Computed values

Calculations on F4 Mn1 in P4332 with r2SCAN+U yield a total magnetic moment per atom of 0.6 μ_B/atom.
Calculations on F2 Na1 Rb1 in R-3m with hybrid DFT (HSE06) yield a calculated smallest direct gap of 7.97 eV.
With a learned potential, quasi-harmonic to first order, on a structure that the potential relaxed and DFT didn't, we obtain for Ga1 Pd2 in Pnma a mean linear thermal expansivity at 300 K calculated with a machine-learned force field (MLFF) of 11.7 10⁻⁶/K, a mean linear thermal expansion coefficient from 300 to 1000 K predicted by a machine-learning potential of 12.1 10⁻⁶/K, an average Grüneisen parameter at 300 K from a machine-learning potential of 2.18, a MLIP-predicted isochoric thermal pressure coefficient at 300 K of 6.02 MPa/K, an axial thermal expansivity along a at T = 300 K using a machine-learned force field of 10.1 10⁻⁶/K and a MLIP-predicted axial thermal expansion coefficient α_b at 300 K of 12.6 10⁻⁶/K.
With r2SCAN+D4, we obtain for Cl1 F6 N1 Nb2 in Pma2 an atomic volume of 17 Å^3/atom.